{"formula": "Ta4MnSi3", "sg": "No. 140", "case": "(211) surface plane", "xc": "DFT (r2SCAN)", "surface energy [J/m²]": 2.66}
{"formula": "Hf2RuPdAs2", "sg": "No. 122", "case": "(103) surface plane", "xc": "DFT (r2SCAN)", "remark": "may be polar", "surface energy [J/m²]": 1.80}
{"formula": "PaOI3", "sg": "No. 12", "case": "(30-2) surface plane", "xc": "r2SCAN+rVV10", "surface energy [J/m²]": 0.12}
{"formula": "Ti3Ta2Re4Pd", "sg": "No. 123", "case": "(101) surface plane", "xc": "DFT (r2SCAN)", "surface energy [J/m²]": 3.12}
{"formula": "Nb3VWReB4", "sg": "No. 6", "case": "(012) surface plane", "xc": "DFT (r2SCAN)", "surface energy [J/m²]": 3.19}
{"formula": "NbWO4", "sg": "Pbcn", "case": "(001) surface", "xc": "DFT (r2SCAN)", "surface energy [J/m²]": 1.26}
{"formula": "Nb4N5", "sg": "I4/m", "case": "(100) surface", "xc": "DFT (r2SCAN)", "surface energy [J/m²]": 1.73}
{"formula": "NaInGeO4", "sg": "No. 62", "case": "(101) surface plane", "xc": "DFT (r2SCAN)", "surface energy [J/m²]": 1.01}
{"formula": "TiPd2Zn", "sg": "No. 225", "case": "(211) surface plane", "xc": "DFT (r2SCAN)", "surface energy [J/m²]": 1.74}
{"formula": "Ca27SiC26Se9", "sg": "No. 156", "case": "(10-10) surface plane", "xc": "DFT (r2SCAN)", "remark": "may be polar", "surface energy [J/m²]": 0.86}
{"formula": "3R-NbS2", "sg": "R3m", "case": "(01-18) surface", "xc": "r2SCAN+rVV10", "surface energy [J/m²]": 0.67}
{"formula": "InZr4N3", "sg": "No. 194", "case": "(10-11) surface plane", "xc": "DFT (r2SCAN)", "surface energy [J/m²]": 1.88}
{"formula": "LiLu2CuSe4", "sg": "No. 6", "case": "(001) surface plane, alternative termination", "xc": "r2SCAN+rVV10", "remark": "may be polar", "surface energy [J/m²]": 0.54}
{"formula": "Ba2Ga", "sg": "No. 62", "case": "(111) surface plane", "xc": "r2SCAN+rVV10", "surface energy [J/m²]": 0.54}
{"formula": "TiV47Ga15BC16", "sg": "P1", "case": "(01-1) surface", "xc": "DFT (r2SCAN)", "surface energy [J/m²]": 2.51}
{"formula": "Na8Al6HSi6O26Br", "sg": "P1", "case": "(01-1) surface", "xc": "DFT (r2SCAN)", "surface energy [J/m²]": 1.09}
{"formula": "Ga6Te5Se", "sg": "No. 189", "case": "(10-12) surface plane", "xc": "r2SCAN+rVV10", "surface energy [J/m²]": 0.62}
{"formula": "Sr4La5In5Ta2O24", "sg": "No. 1", "case": "(010) surface plane", "xc": "DFT (r2SCAN)", "surface energy [J/m²]": 1.12}
{"formula": "Ca3LaAsSe3", "sg": "I-43m", "case": "(100) surface", "xc": "r2SCAN+rVV10", "surface energy [J/m²]": 0.59}
{"formula": "PbCd14Te16", "sg": "No. 111", "case": "(111) surface plane", "xc": "r2SCAN+rVV10", "remark": "may be polar", "surface energy [J/m²]": 0.42}
{"formula": "D03 Fe3Co", "case": "(110) surface plane", "xc": "DFT (r2SCAN)", "surface energy [J/m²]": 2.60}
{"formula": "Ti7Al13", "sg": "No. 47", "case": "(101) surface plane", "xc": "DFT (r2SCAN)", "surface energy [J/m²]": 1.97}
{"formula": "TiTaMo", "sg": "No. 156", "case": "(10-11) surface plane", "xc": "DFT (r2SCAN)", "surface energy [J/m²]": 2.68}
{"formula": "TlZn2Cl5", "sg": "No. 227", "case": "(310) surface plane", "xc": "r2SCAN+rVV10", "surface energy [J/m²]": 0.25}